| Crystal | Space group | System | Method | Average κ_L at 300 K (MLIP, BTE) [W/(m K)] | Lattice thermal conductivity along the most conductive direction at 300 K from the Boltzmann transport equation with a machine-learned potential [W/(m K)] | Lattice contribution to the thermal conductivity at 300 K, minimized over direction (Boltzmann equation, ML interatomic potential) [W/(m K)] | κ_L anisotropy (max/min) at 300 K from the phonon BTE with an ML potential | Directionally averaged lattice thermal conductivity κ_L of the isotopically pure crystal at 300 K from the phonon BTE with an ML potential [W/(m K)] | Mean relative phonon linewidth at 300 K (BTE, machine-learning potential) [%] |
|---|---|---|---|---|---|---|---|---|---|
| Tm2UO6 | P321 | temperature: 300 | Boltzmann equation in PET-OMat, on a structure that the potential relaxed and DFT didn't | 3.64 | 3.94 | 3.48 | 1.13 | 3.66 | 2.0 |
| Pd2O3F2 | C2/m | temperature: 300 | Boltzmann equation in PET-MAD, on a structure that the potential relaxed and DFT didn't | 20.44 | 47.06 | 5.18 | 9.09 | 21.44 | 0.7 |
| BaB2O3F2 | P31m | temperature: 300 | Boltzmann equation in PET-OMat (on a structure that the potential relaxed and DFT didn't) | 5.40 | 6.50 | 3.40 | 1.90 | 5.50 | 1.8 |
| TlEr2In3O9 | P63cm | temperature: 300 | Boltzmann equation in PET-OMat, on a structure that the potential relaxed and DFT didn't | 2.41 | 3.08 | 2.07 | 1.49 | 2.48 | 3.5 |
| CaCd2As2 | P-3m1 | temperature: 300, grain: 50 | Boltzmann equation in PET-MAD (on a structure that the potential relaxed and DFT didn't) | 2.30 | 2.40 | 2.10 | 1.14 | 2.30 | 3.8 |
| BaHgTe2 | Pnma | temperature: 300 | Boltzmann equation in PET-MAD, on a structure that the potential relaxed and DFT didn't | 0.69 | 1.00 | 0.49 | 2.04 | 0.70 | 3.9 |
| BaY2S4 | Pnma | temperature: 300 | Boltzmann equation in PET-MAD, on a structure that the potential relaxed and DFT didn't | 3.17 | 4.91 | 2.28 | 2.15 | 3.18 | 1.6 |
| Zn2Pt3O8 | P63mc | temperature: 300 | Boltzmann equation in PET-MAD, on a structure that the potential relaxed and DFT didn't | 11.89 | 15.46 | 4.74 | 3.26 | 12.23 | 1.2 |